First-principles data

crystal & space group & case & functional & remark & result \\
\hline
beta-gallium(III) oxide & C2/m, #12 & Ta$_\text{Ga}$ center, Ga site, CN = 6 (O), d$_{avg}$ = 2.00 Å, M = 0 μB (q = +2), 1 μB (q = +1) & HISS & the host also self-traps holes; such barriers missed their lab check, and real ones can be far lower & nonradiative hole capture barrier in the Marcus approximation, charge state +1 before capture 2.25 eV \\
c-silicon & - & Pt$_\text{Si}$-C$_\text{i}$ pair, net spin moment: 1 μB for charge +1, 0 μB for charge 0, metastable defect configuration for charge 0 & r²SCAN & the same atoms are lower as another defect; a lower electronic state was found; other motions may carry the capture; such barriers missed their lab check, and real ones can be far lower & Marcus barrier for electron capture in charge state +1 0.96 eV \\